Computed values

derived from G0W0@HSE06 run on (NO₂)₂Zr₄(NO₃)(PO₄)₂(OH)F₁₀ (P1, No. 1), start: HSE06 finished: G0W0 correction to the HSE06 band gap = 3.62 eV
r2SCAN run on WFe₃P₂ (P2₁/m, No. 11) finished: net magnetization = 0.00 μB per atom
r2SCAN run on Pt₂TiGe (Cmcm, No. 63) finished: calculated electronic band gap = 0.00 eV
HSE06 run on Cu₃Pd(P₂O₇)₂ (P1̄, No. 2) finished: calculated electronic band gap = 3.02 eV
r2SCAN run on Mg₃GaN₃ (Cc, No. 9) finished: ρ = 3.53 g cm⁻³, energy above the convex hull of competing phases = 163 meV per atom, cohesion energy = 3.87 eV per atom
r2SCAN run on YCoRu(101) surface (Imma, No. 74) finished: surface energy γ = 2.04 J/m^2
r2SCAN run on FeBeSi (I4mm, No. 107) finished: net magnetization = 0.00 μB per atom
r²SCAN+rVV10 run on α-tellurium dioxide(112) surface finished: surface energy γ = 0.71 J/m^2
r²SCAN+rVV10 run on InGaS (P3̄m1, No. 164) finished: atomic volume = 23.2 Å³ per atom
r2SCAN run on Hf₂NbFe (P3m1, No. 156) finished: enthalpy of formation = -0.05 eV per atom
r2SCAN run on BiCr₂O₅ (P2₁/c, No. 14) finished: energy gain ΔE of the lowest spin order identified, collinear or noncollinear, vs. the candidate's own order = 7.8 meV per magnetic atom, non-collinear energy gain ΔE at fixed cell and atomic positions = 1.3 meV per magnetic atom, spin-spin angle θij of the nearest noncollinear pair = 114 °, noncollinear stabilization energy relative to the most stable collinear configuration = 0.6 meV per magnetic atom, energy gain of noncoplanar order over the lowest coplanar or collinear state = 0.0 meV per magnetic atom, energy of the FM state above the lowest magnetic order (collinear or noncollinear) = 18 meV per magnetic atom
r2SCAN run on manganese aluminum (MnAl) (P4₂/mmc, No. 131) finished: largest site-resolved magnetic moment = 3.24 μB, magnetization = 1.25 T, magnitude of the spin polarization at the Fermi level = 25 %, lowest energy among non-FM spin configurations, referenced to FM = 12 meV per magnetic atom [experimental value: MnAl (L1_0, P4/mmm): saturation magnetisation 0.704 T; MnAl (τ, P4/mmm): ordered moment 1.94 μB (for Mn)]
G0W0 with the Wannier-Mott model (from r²SCAN) run on Ag₂GeS₃ (Cmc2₁, No. 36) (remark: with the binding by the Wannier-Mott model) finished: lowest direct exciton energy (G0W0+BSE) = 1.75 eV
r2SCAN run on YIn₃N₄ (R3m, No. 160) finished: ρ = 6.55 g cm⁻³, energy above the convex hull of competing phases = 51 meV per atom, cohesion energy = 4.32 eV per atom, electronic density of states at the Fermi level N(EF) = 0.09 per eV per atom
r²SCANh run on cesium auride oxide (Cs₃AuO) (P6₃/mmc, No. 194) finished: enthalpy of formation = -0.83 eV per atom
r²SCAN+rVV10 run on ZnNbF₆ (P1̄, No. 2) finished: ρ = 4.38 g cm⁻³, energy above the convex hull of competing phases = 25 meV per atom, cohesion energy = 4.74 eV per atom